First-principles data

alpha-AlF3 (01-12), 6-fold coordinated site, reaction Al* + 3 F* + 2 Ga(NMe2)3(g) → Al vacancy + AlF(NMe2)2(g) + 2 GaF(NMe2)2(g) at a top Al atom (originally bonded to 6 F), 1.92 nm² supercell; RPBE//r2SCAN+rVV10 (remark: r2SCAN+rVV10 missed its lab check on which materials etch); overall reaction energy per removed atom 3.60 eV
fluorinated m-ZrO2(-111) with 18.0 F/nm², reaction Zr* + 4 F* + TMEDA(g) → Zr vacancy + ZrF4(TMEDA)(g) (TMEDA = tetramethylethylenediamine) at a top Zr atom (originally bonded to 6 F; already out on the surface, 6.4 Å from its lattice site), 1.33 nm² supercell with the surface rebuilt; HSE06-D3(BJ)//r2SCAN+rVV10 (remark: not checked against measurements; the surface has many rebuilt forms, and lower ones may exist; the surface is metastable, as it has a lower form); overall reaction energy per removed atom 0.63 eV